First-principles data

tetragonal Fe1 Nb1 Rh2 in P4/mmm by r2SCAN (remark: doubtful: the cell is unstable against strain in DFT) → elastic constant C11 202.1 GPa, elastic constant C12 303.2 GPa, elastic constant C13 138.9 GPa, elastic constant C33 392.3 GPa, elastic constant C44 75.61 GPa
CoAu2CuIn2 in P3m1 by PET-OMat-S (machine-learned potential) → elastic constant C11 141.3 GPa, elastic constant C12 87.40 GPa, elastic constant C13 75.72 GPa, elastic constant C33 111.3 GPa, elastic constant C44 14.59 GPa
tetragonal Al4 Ca2 Ga3 Ni1 in P-4m2 by HSE06 (remark: doubtful: the cell is unstable against strain in DFT) → elastic constant C11 97.15 GPa, elastic constant C12 49.69 GPa, elastic constant C13 48.87 GPa, elastic constant C33 132.1 GPa, elastic constant C44 -15.52 GPa
tetragonal As2 K1 Mg4 P1 in P4/mmm by MACE-MPA-0 (machine-learned potential) → elastic constant C11 71.05 GPa, elastic constant C12 17.48 GPa, elastic constant C13 13.01 GPa, elastic constant C33 50.78 GPa, elastic constant C44 -0.86 GPa
Hf4NiPd7Zn4 in P-43m by MACE-MPA-0 (machine-learned potential) → elastic constant C11 118.6 GPa, elastic constant C12 139.2 GPa, elastic constant C44 46.06 GPa
rhombohedral Ga1 H6 La1 in R-3m by r2SCAN → elastic constant C11 148.5 GPa, elastic constant C12 34.04 GPa, elastic constant C13 27.98 GPa, elastic constant C33 95.63 GPa, elastic constant C44 1.53 GPa
MgAg4As2 in R-3m by PET-OMat-S (machine-learned potential) → elastic constant C11 92.19 GPa, elastic constant C12 92.34 GPa, elastic constant C13 48.76 GPa, elastic constant C33 76.32 GPa, elastic constant C44 5.62 GPa
CoAgCu2Al6 in P3m1 by EAM (force field) → elastic constant C11 84.42 GPa, elastic constant C12 95.89 GPa, elastic constant C13 64.60 GPa, elastic constant C33 124.0 GPa, elastic constant C44 10.92 GPa
trigonal Hg2 Mg1 S1 Se2 in P-3m1 by PET-MAD-S 1.6 (machine-learned potential) → elastic constant C11 90.23 GPa, elastic constant C12 53.39 GPa, elastic constant C13 46.82 GPa, elastic constant C33 98.84 GPa, elastic constant C44 -18.90 GPa
tetragonal silver in I4/mmm by PBEsol (remark: doubtful: the cell is unstable against strain in DFT) → elastic constant C11 105.8 GPa, elastic constant C12 125.4 GPa, elastic constant C13 113.5 GPa, elastic constant C33 126.4 GPa, elastic constant C44 61.93 GPa
rhombohedral Ag1 Au2 In2 Ni1 in R3m by PET-OMat-S (machine-learned potential) → elastic constant C11 72.24 GPa, elastic constant C12 79.82 GPa, elastic constant C13 78.66 GPa, elastic constant C33 95.04 GPa, elastic constant C44 10.20 GPa
tetragonal Co1 Fe3 Ni1 Pt1 in P4mm by PET-OMat-S (machine-learned potential) → elastic constant C11 128.4 GPa, elastic constant C12 205.6 GPa, elastic constant C13 136.3 GPa, elastic constant C33 246.0 GPa, elastic constant C44 94.04 GPa
TaNi2Si2 in I4/mmm by SevenNet-l3i5 (machine-learned potential) → elastic constant C11 206.9 GPa, elastic constant C12 252.6 GPa, elastic constant C13 202.0 GPa, elastic constant C33 357.0 GPa, elastic constant C44 58.94 GPa
YPb2 in I41/amd by PBEsol (remark: doubtful: the cell is unstable against strain in DFT) → elastic constant C11 20.72 GPa, elastic constant C12 81.55 GPa, elastic constant C13 46.83 GPa, elastic constant C33 67.54 GPa, elastic constant C44 -17.75 GPa
cubic Hf1 Ir2 Sc1 in Fm-3m by HSE03 (remark: doubtful: the cell is unstable against strain in DFT) → elastic constant C11 65.39 GPa, elastic constant C12 266.5 GPa, elastic constant C44 88.59 GPa
rhombohedral Ba2 La1 O6 Ta1 in R-3 by PBEsol (remark: doubtful: the cell is unstable against strain in DFT) → elastic constant C11 167.5 GPa, elastic constant C12 156.5 GPa, elastic constant C13 92.58 GPa, elastic constant C33 176.6 GPa, elastic constant C44 -17.22 GPa
trigonal Co1 Fe1 Pd2 in P3m1 by SevenNet-l3i5 (machine-learned potential) → elastic constant C11 287.7 GPa, elastic constant C12 187.8 GPa, elastic constant C13 80.86 GPa, elastic constant C33 269.1 GPa, elastic constant C44 -39.50 GPa
tetragonal As2 C1 Na2 in I4/mmm by PET-MAD-S 1.6 (machine-learned potential) (remark: doubtful: the cell is unstable against strain in DFT) → elastic constant C11 38.00 GPa, elastic constant C12 10.82 GPa, elastic constant C13 7.54 GPa, elastic constant C33 6.34 GPa, elastic constant C44 -5.06 GPa
α-lead(II) oxide by rev-vdW-DF2 → elastic constant C11 64.92 GPa, elastic constant C12 64.94 GPa, elastic constant C13 15.48 GPa, elastic constant C33 19.16 GPa, elastic constant C44 16.73 GPa
tetragonal Co1 Hf4 Zr1 in P4/mmm by SevenNet-l3i5 (machine-learned potential) → elastic constant C11 169.4 GPa, elastic constant C12 104.4 GPa, elastic constant C13 110.3 GPa, elastic constant C33 149.4 GPa, elastic constant C44 -4.65 GPa
rhombohedral Cd3 Pd4 in R-3 by PET-OMAD-S (machine-learned potential) (remark: doubtful: the cell is unstable against strain in DFT) → elastic constant C11 219.6 GPa, elastic constant C12 113.7 GPa, elastic constant C13 82.41 GPa, elastic constant C33 250.7 GPa, elastic constant C44 20.29 GPa
hexagonal F2 H1 In1 in P63/mmc by SevenNet-0 (machine-learned potential) → elastic constant C11 23.66 GPa, elastic constant C12 20.81 GPa, elastic constant C13 23.15 GPa, elastic constant C33 31.87 GPa, elastic constant C44 -1.86 GPa
tetragonal Fe3 Ru1 Zn4 in P4/mmm by PBEsol (remark: doubtful: the cell is unstable against strain in DFT) → elastic constant C11 144.7 GPa, elastic constant C12 173.7 GPa, elastic constant C13 141.8 GPa, elastic constant C33 255.5 GPa, elastic constant C44 102.1 GPa
rhombohedral Cu1 Sc1 Te2 in R-3m by MACE-MPA-0 (machine-learned potential) → elastic constant C11 79.26 GPa, elastic constant C12 43.73 GPa, elastic constant C13 44.00 GPa, elastic constant C33 107.0 GPa, elastic constant C44 -8.21 GPa
KInO2 in R-3m, on the lattice of AgInO2 by LDA → elastic constant C11 214.3 GPa, elastic constant C12 93.03 GPa, elastic constant C13 147.3 GPa, elastic constant C33 448.4 GPa, elastic constant C44 -95.36 GPa
rhombohedral Cu1 Ga2 Mg4 Zn1 in R-3m by PET-OMat-S (machine-learned potential) → elastic constant C11 77.24 GPa, elastic constant C12 36.73 GPa, elastic constant C13 24.94 GPa, elastic constant C33 88.63 GPa, elastic constant C44 7.72 GPa
rhombohedral Mo2 Ni1 Ti1 in R-3m by PET-OMat-S (machine-learned potential) → elastic constant C11 187.1 GPa, elastic constant C12 209.7 GPa, elastic constant C13 120.8 GPa, elastic constant C33 294.3 GPa, elastic constant C44 -284.5 GPa
trigonal Ge6 O1 in P-31m by PET-OMat-S (machine-learned potential) → elastic constant C11 67.71 GPa, elastic constant C12 61.13 GPa, elastic constant C13 60.25 GPa, elastic constant C33 78.59 GPa, elastic constant C44 -9.34 GPa
Li2PbSn in F-43m by r2SCAN (remark: doubtful: the cell is unstable against strain in DFT) → elastic constant C11 17.58 GPa, elastic constant C12 42.40 GPa, elastic constant C44 -0.55 GPa
tetragonal Bi1 Lu1 O4 in I41/amd by PET-MAD-S 1.6+D3(BJ) (machine-learned potential) (remark: doubtful: the cell is unstable against strain in DFT) → elastic constant C11 206.1 GPa, elastic constant C12 53.58 GPa, elastic constant C13 87.81 GPa, elastic constant C33 305.1 GPa, elastic constant C44 47.57 GPa
tetragonal Cu1 Ga4 La2 Pd3 in P-4m2 by PET-OMAD-S (machine-learned potential) (remark: doubtful: it relaxed to a cell whose proportions differ from the given one's by over 8%) → elastic constant C11 110.8 GPa, elastic constant C12 89.85 GPa, elastic constant C13 91.19 GPa, elastic constant C33 129.6 GPa, elastic constant C44 14.00 GPa
tetragonal In5 Ti4 Zn1 in P4/mmm by MACE-MPA-0 (machine-learned potential) → elastic constant C11 141.9 GPa, elastic constant C12 47.51 GPa, elastic constant C13 64.91 GPa, elastic constant C33 111.7 GPa, elastic constant C44 -197.7 GPa